First-principles data

Compound & Space group & Case & Functional & Remark & Result \\
\hline
InGa2As3 & Imm2 & - & MACE-MPA-0 (machine-learned potential) & - & lowest q = 0 optical phonon frequency ν_opt (minus sign if imaginary) 59.77 cm-1 \\
NaLaAl2Ge2 & Pmm2 & - & PET-MAD-S 1.6 (machine-learned potential) & - & lowest q = 0 optical phonon frequency ν_opt (minus sign if imaginary) 51.96 cm-1 \\
lithium metagermanate (Li2GeO3) & Cmc21 & biaxial ε∥ = +1%, (010) plane & GGA-PBE & - & lowest q = 0 optical phonon frequency ν_opt (minus sign if imaginary) 149.6 cm-1 \\
L10 NiZn & P4/mmm & +2% biaxial strain in the (001) plane & GGA-PBEsol & - & lowest q = 0 optical phonon frequency ν_opt (minus sign if imaginary) 253.1 cm-1 \\
Ta3SbS10 & Pmm2 & - & SevenNet-l3i5 (machine-learned potential) & doubtful: it relaxed to a cell whose proportions differ from the given one's by over 8% & lowest q = 0 optical phonon frequency ν_opt (minus sign if imaginary) -175.1 cm-1 \\
beryllium hydride (BeH2) & P3121 & - & GGA-PBE & - & lowest q = 0 optical phonon frequency ν_opt (minus sign if imaginary) 236.7 cm-1 \\
In5PAs4 & Cm & - & GFN1-xTB (tight binding) & - & lowest q = 0 optical phonon frequency ν_opt (minus sign if imaginary) 21.93 cm-1 \\
L12 trinickel silicide & - & using the Ni3Ge cell parameters & GGA-PBEsol & - & lowest q = 0 optical phonon frequency ν_opt (minus sign if imaginary) 182.7 cm-1 \\
Ni7Pd & Fm-3m & - & EAM (force field) & - & lowest q = 0 optical phonon frequency ν_opt (minus sign if imaginary) 111.3 cm-1 \\
MgZrCSe & P3m1 & - & GGA-PBE & - & lowest q = 0 optical phonon frequency ν_opt (minus sign if imaginary) 101.7 cm-1 \\
SrCaTi2O6 & I-42m & biaxial ε∥ = -2.4%, (001) plane & GGA-PBEsol & - & lowest q = 0 optical phonon frequency ν_opt (minus sign if imaginary) -87.61 cm-1; average electronic part of the relative permittivity 6.297; n_avg (long-wavelength limit, mean over directions) 2.509; linear birefringence (e-ray index minus o-ray index) -0.030 \\
CoAg2Cu5 & P3m1 & - & EAM (force field) & - & lowest q = 0 optical phonon frequency ν_opt (minus sign if imaginary) 29.09 cm-1 \\